{"compound": "ReRhCoSi", "space_group": "F-43m", "method": "r2SCAN+rVV10", "remark": "doubtful: it includes the strain energy of another functional's geometry", "ΔH_f [eV/atom]": 0.1}
{"compound": "CsBrF2", "space_group": "R-3m", "method": "AM05", "ΔH_f [eV/atom]": -1.8}